Task: estimate the TASK result for C₁₀H₁₅N₃O₈ (P1, #1) (at p = 4 GPa).
Answer: calculated min. direct gap 5.142 eV

Q: What does PBEsol give for Sn3CGe2 (P-4m2) (+1.5% uniaxial strain along [001])?
A: The electronic DOS in a window of about ±0.4 eV centered on the Fermi energy is 0.177 states/eV per atom, the strain-induced change in total energy is 0.992 meV/atom and the uniaxial tensile stress (negative in compression) is 1.045 GPa.